* Hg3Zn3Se2S2Te2 (Cm): DFT-LDA (remark: doubtful: it includes the strain energy of another functional's geometry) E_mix (ref. Hg3Zn3Se4Te2 and Hg3Zn3S4Te2, both Cm) -6.880 meV per atom